Computed values

formula; space group; functional; result; measured
wurtzite lithium fluoride; -; HSE06; calculated least direct gap 10.02 eV; LiF (NaCl structure, Fm-3m): band gap 13.6 eV
rhombohedral P1 S3 Y3; R3c, no. 161; r²SCAN+rVV10; formation energy -2.23 eV per atom; -
monoclinic Ge1 Ir2 Se4; C2/m, no. 12; r2SCAN; "density 8.41 g/cm³; energy above competing phases 226 meV/atom; cohesive energy 4.25 eV/atom"; -
potassium blue bronze (K3Mo10O30); -; r²SCAN+rVV10; bulk modulus 59 GPa; -